First-principles data

| compound | theory | remark | result |
|---|---|---|---|
| Y0.76Al0.16Si0.08O1.54 glass | r2SCAN with HSE06's shift | a learned potential made the glass | calculated optical gap E_opt from Tauc extrapolation 5.420 eV; refractive index at a wavelength of 633 nm 1.902 |
| Ge0.07As0.31Se0.62 glass | r2SCAN with HSE06's shift | a learned potential made the glass; this method failed a lab check: Tauc gap, between like materials | calculated optical gap E_opt from Tauc extrapolation 1.730 eV |
| Zr0.42Ta0.34La0.24O2.05 glass | r2SCAN with HSE06's shift | a learned potential made the glass | calculated optical gap E_opt from Tauc extrapolation 5.021 eV; refractive index at a wavelength of 633 nm 2.127 |
| Hf0.61Sc0.39O1.8 glass | r2SCAN with HSE06's shift | a learned potential made the glass | calculated optical gap E_opt from Tauc extrapolation 5.493 eV; refractive index at a wavelength of 633 nm 2.094 |
| amorphous Ti45Hf34Nb21 oxide | r2SCAN with HSE06's shift | a learned potential made the glass | calculated optical gap E_opt from Tauc extrapolation 4.215 eV; refractive index at a wavelength of 633 nm 2.264 |
| Ge0.44Te0.22Se0.11S0.23 glass | r2SCAN with HSE06's shift | a learned potential made the glass; this method failed a lab check: Tauc gap, between like materials | calculated optical gap E_opt from Tauc extrapolation 0.733 eV |
| amorphous Hf83Sc11Ta6 oxide | r2SCAN with HSE06's shift | a learned potential made the glass | calculated optical gap E_opt from Tauc extrapolation 5.244 eV; refractive index at a wavelength of 633 nm 2.109 |
| amorphous Y43Hf24Zr23Al10 oxide | r2SCAN with HSE06's shift | a learned potential made the glass | calculated optical gap E_opt from Tauc extrapolation 5.334 eV; refractive index at a wavelength of 633 nm 2.038 |
| silicon boron oxynitride glass (B/(Si+B) = 0.21, N/(N+O) = 0.22) | r2SCAN with HSE06's shift | a learned potential made the glass | calculated optical gap E_opt from Tauc extrapolation 5.914 eV; refractive index at a wavelength of 633 nm 1.574 |
| aluminum silicon oxynitride glass (Si/(Al+Si) = 0.5, N/(N+O) = 0.47) | r2SCAN with HSE06's shift | a learned potential made the glass | calculated optical gap E_opt from Tauc extrapolation 5.221 eV; refractive index at a wavelength of 633 nm 1.826 |
| Sn0.12Ge0.35S0.53 glass | r2SCAN with HSE06's shift | a learned potential made the glass; this method failed a lab check: Tauc gap, between like materials | calculated optical gap E_opt from Tauc extrapolation 1.178 eV |
| amorphous Hf81Si19 oxynitride with 36% N | r2SCAN with HSE06's shift | a learned potential made the glass | calculated optical gap E_opt from Tauc extrapolation 3.692 eV; refractive index at a wavelength of 633 nm 2.242 |
| Hf0.57Ti0.24Al0.11Si0.08O1.95 glass | r2SCAN with HSE06's shift | a learned potential made the glass | calculated optical gap E_opt from Tauc extrapolation 4.461 eV; refractive index at a wavelength of 633 nm 2.076 |
| Al0.67P0.25Si0.08O1.79 glass | r2SCAN with HSE06's shift | a learned potential made the glass | calculated optical gap E_opt from Tauc extrapolation 6.379 eV; refractive index at a wavelength of 633 nm 1.571 |
| silicon strontium boron yttrium oxynitride glass (Sr/(Si+Sr+B+Y) = 0.23, B/(Si+Sr+B+Y) = 0.09, Y/(Si+Sr+B+Y) = 0.08, N/(N+O) = 0.35) | r2SCAN with HSE06's shift | a learned potential made the glass | calculated optical gap E_opt from Tauc extrapolation 4.912 eV; refractive index at a wavelength of 633 nm 1.767 |
| Ti0.56Ge0.31Al0.07La0.06O1.94 glass | r2SCAN with HSE06's shift | a learned potential made the glass | calculated optical gap E_opt from Tauc extrapolation 4.261 eV; refractive index at a wavelength of 633 nm 2.091 |
| amorphous Si40Hf32Ta28 oxide | r2SCAN with HSE06's shift | a learned potential made the glass | calculated optical gap E_opt from Tauc extrapolation 5.007 eV; refractive index at a wavelength of 633 nm 1.854 |
| Al0.76Si0.14Sr0.1O1.52 glass | r2SCAN with HSE06's shift | a learned potential made the glass | calculated optical gap E_opt from Tauc extrapolation 5.724 eV; refractive index at a wavelength of 633 nm 1.642 |
| amorphous Si53B47 oxide | r2SCAN with HSE06's shift | a learned potential made the glass | calculated optical gap E_opt from Tauc extrapolation 8.394 eV; refractive index at a wavelength of 633 nm 1.455 |
| Si0.42Al0.38B0.2O1.71 glass | r2SCAN with HSE06's shift | a learned potential made the glass | calculated optical gap E_opt from Tauc extrapolation 6.724 eV; refractive index at a wavelength of 633 nm 1.523 |
| Hf0.78La0.14Si0.08O1.93 glass | r2SCAN with HSE06's shift | a learned potential made the glass | calculated optical gap E_opt from Tauc extrapolation 5.577 eV; refractive index at a wavelength of 633 nm 2.028 |
| In0.11Sb0.33Se0.56 glass | r2SCAN with HSE06's shift | a learned potential made the glass; this method failed a lab check: Tauc gap, between like materials | calculated optical gap E_opt from Tauc extrapolation 1.143 eV |
| Hf0.79Al0.15La0.06O1.9 glass | r2SCAN with HSE06's shift | a learned potential made the glass | calculated optical gap E_opt from Tauc extrapolation 5.559 eV; refractive index at a wavelength of 633 nm 2.039 |
| Ge0.27Si0.37Te0.36 glass | r2SCAN with HSE06's shift | a learned potential made the glass; this method failed a lab check: Tauc gap, between like materials | calculated optical gap E_opt from Tauc extrapolation 0.782 eV |